Calculated properties

## (001)-oriented tetragonal NaNdO₂ surface (No. 141), terminated by O over NaNd, from the bulk band edges
DFT-HSE06 results
remark: 4f levels left out
ionization potential (IP): 5.0 eV

## (100)-oriented orthorhombic BaLu₂O₄ surface (No. 62), terminated by a half layer of Ba over O, from the bulk band edges
DFT-r2SCAN results
ionization potential (IP): 3.0 eV

## (110)-oriented tetragonal In₃GaSb₄ surface (No. 121), terminated by Sb over 2 In, from the bulk band edges
r2SCAN+rVV10 results
ionization potential (IP): 4.7 eV

## Mg4Te3S (Pmn21), (010) surface, ending in Mg over Te, from the bulk band edges
DFT-HSE06 results
ionization potential (IP): 6.4 eV

## (110)-oriented monoclinic Cu₂ZnSiTeS₃ surface (No. 8), terminated by a half layer of Zn over Te, from the bulk band edges
DFT-HSE06 results
ionization potential (IP): 4.8 eV

## (001)-oriented monoclinic C₉H₇AgBF₄N₇ surface (No. 11), terminated by 2 F over B, from the bulk band edges
r2SCAN+rVV10 results
ionization potential (IP): 6.3 eV

## (110)-oriented tetragonal Ga₂SiTe surface (No. 122), terminated by Ga over SiTe, from the bulk band edges
r2SCAN+rVV10 results
ionization potential (IP): 4.9 eV

## (100)-oriented monoclinic K₂MoO₃S surface (No. 12), terminated by K over O, from the bulk band edges
DFT-HSE06 results
ionization potential (IP): 4.6 eV